DFT results

Compound  Symmetry  Case  Theory  a-axis κ_ph within one 100 nm crystallite [W m⁻¹ K⁻¹]  Phonon thermal conductivity in the b direction inside one 100 nm grain [W m⁻¹ K⁻¹]  c-axis κ_ph within one 100 nm crystallite [W m⁻¹ K⁻¹]
HfZrSeS5  No. 6  at 600 kelvin  r²SCAN+rVV10  3.0  5.4  0.45